Computed values

trigonal Al3Ni2 (P-3m1, No. 164), Ru-vacancy pair (Ru_i–Va_Al), vacancy on the 2d Al site, in a hole beside the vacant site
functional: r2SCAN + defect scattering theory
remark: not checked against measurements
residual resistivity in the dilute limit (averaged over directions): 27.8 μΩ cm per at.%
residual resistivity in the dilute limit (along a): 21.3 μΩ cm per at.%
residual resistivity in the dilute limit (along c): 40.7 μΩ cm per at.%

cubic cobalt disilicide (Fm-3m, No. 225), Ti-vacancy pair (Ti_i–Va_Co), in a hole beside the vacant site
functional: r2SCAN + defect scattering theory
remark: not checked against measurements; probably only metastable against splitting into two defects
residual resistivity in the dilute limit: 16.2 μΩ cm per at.%

tetragonal lanthanum disilicide (I4_1/amd, No. 141), O-vacancy pair (O_i–Va_Si)
functional: r2SCAN + defect scattering theory
remark: not checked against measurements
residual resistivity in the dilute limit (averaged over directions): 30.5 μΩ cm per at.%
residual resistivity in the dilute limit (along a): 29.9 μΩ cm per at.%
residual resistivity in the dilute limit (along c): 31.6 μΩ cm per at.%

TiSi2 (Fddd), Cl on Si's site near Si on Ti's site, with a the shortest axis and c the longest
functional: r2SCAN + defect scattering theory
remark: not checked against measurements
residual resistivity in the dilute limit (averaged over directions): 35.5 μΩ cm per at.%
residual resistivity in the dilute limit (along a): 34.5 μΩ cm per at.%
residual resistivity in the dilute limit (along b): 34.1 μΩ cm per at.%
residual resistivity in the dilute limit (along c): 38.0 μΩ cm per at.%

rhombohedral calcium disilicide (R-3m, No. 166), rearranged defect that started as C on the Ca site
functional: r2SCAN + defect scattering theory
remark: not checked against measurements; a host atom left its site as it relaxed
residual resistivity in the dilute limit (averaged over directions): 122 μΩ cm per at.%
residual resistivity in the dilute limit (along a): 98.6 μΩ cm per at.%
residual resistivity in the dilute limit (along c): 169 μΩ cm per at.%

cubic nickel monoaluminide (Pm-3m, No. 221), N at a vacancy of Ni near Ni on Al's site
functional: LAK + defect scattering theory
remark: not checked against measurements
residual resistivity in the dilute limit: 17.9 μΩ cm per at.%

cubic platinum dialuminide (Fm-3m, No. 225), O-vacancy pair (O_i–Va_Al)
functional: PBEsol + defect scattering theory
remark: not checked against measurements; a host atom left its site as it relaxed; spin-orbit coupling would change it; only metastable, as the same atoms are lower as a pair; another form has nearly the same energy
residual resistivity in the dilute limit: 13.6 μΩ cm per at.%

orthorhombic nickel monosilicide (Pnma, No. 62), added P atom, on a Si site, having kicked out the Si atom
functional: r2SCAN + defect scattering theory
remark: not checked against measurements; less reliable, as a host atom has left its site; another form has nearly the same energy
residual resistivity in the dilute limit (averaged over directions): 32.4 μΩ cm per at.%
residual resistivity in the dilute limit (along a): 23.6 μΩ cm per at.%
residual resistivity in the dilute limit (along b): 31.9 μΩ cm per at.%
residual resistivity in the dilute limit (along c): 41.8 μΩ cm per at.%

tetragonal niobium trialuminide (I4/mmm, No. 139), O-vacancy pair (O_i–Va_Nb), Strukturbericht D0_22
functional: RPBE + defect scattering theory
remark: not checked against measurements; only the initial slope, as a whole at.% may add far less
residual resistivity in the dilute limit (averaged over directions): 102 μΩ cm per at.%

cubic lithium aluminide (Fd-3m, No. 227), rearranged defect that replaces one Al with N
functional: r2SCAN + defect scattering theory
remark: not checked against measurements
residual resistivity in the dilute limit: 236 μΩ cm per at.%

hexagonal Al5W (P6_322, No. 182), N-vacancy pair (N_i–Va_Al), Al vacancy at the 6g site
functional: LAK + defect scattering theory
remark: not checked against measurements; only the initial slope, as a whole at.% may add far less; may not be converged with the cell's size; probably only metastable against splitting into two defects
residual resistivity in the dilute limit (averaged over directions): 27.8 μΩ cm per at.%

cubic nickel disilicide (Fm-3m, No. 225), added Al atom, on a Si site, having kicked out the Si atom
functional: LAK + defect scattering theory
remark: not checked against measurements; the real crystal may never be dilute in its defects; less reliable, as a host atom has left its site
residual resistivity in the dilute limit: 28.5 μΩ cm per at.%

hexagonal Al3Y (P6_3/mmc, No. 194), C-vacancy pair (C_i–Va_Al)
functional: RPBE + defect scattering theory
remark: not checked against measurements; probably only metastable against splitting into two defects; another form has nearly the same energy
residual resistivity in the dilute limit (averaged over directions): 34.8 μΩ cm per at.%

TiSi (Pnma), interstitial C next to a vacancy of Ti, in a hole beside the vacant site
functional: PBEsol + defect scattering theory
remark: not checked against measurements; only the initial slope, as a whole at.% may add far less
residual resistivity in the dilute limit (averaged over directions): 97.0 μΩ cm per at.%

orthorhombic Ru2Si (Pnma, No. 62), N-vacancy pair (N_i–Va_Ru), 4c-site Ru vacancy, first neighbor Si at 2.45 Å
functional: LAK + defect scattering theory
remark: not checked against measurements
residual resistivity in the dilute limit (averaged over directions): 53.3 μΩ cm per at.%

orthorhombic rhodium silicide (Pnma, No. 62), added Cl atom, on a Si site, having kicked out the Si atom
functional: LAK + defect scattering theory
remark: not checked against measurements; only the initial slope, as a whole at.% may add far less; less reliable, as a host atom has left its site; may depend on the cell's size
residual resistivity in the dilute limit (averaged over directions): 244 μΩ cm per at.%